Calculated properties

With r2SCAN, we obtain for OsIr in R-3m (slab: large) a r2SCAN adsorption energy of N relative to that of O of -0.88 eV.